Simulation summary

r2SCAN molecular dynamics predicts that the recoil ejection of H from the surface of hydrogen-terminated silicon (100)-(2×1) with singly capped dimer atoms, modified by adding 2.5 × 10¹⁴ cm⁻² of HCl (single recoil event of 4.171 eV, H knocked outward at 0° to the surface normal, starting 0.32 Å below the highest atom, 1 H-Si bond to the substrate, 1.18 nm² supercell at 0 K) has a magnetic moment within the H's atomic spheres (at 1.96 fs) of 0.00 μB, a magnetic moment within the H's atomic spheres (at 4.27 fs) of 0.00 μB, a magnetic moment within the H's atomic spheres (at 7.42 fs) of 0.28 μB, a magnetic moment within the H's atomic spheres (at 11.76 fs) of 0.34 μB and a magnetic moment within the H's atomic spheres (at 19.39 fs) of 0.38 μB.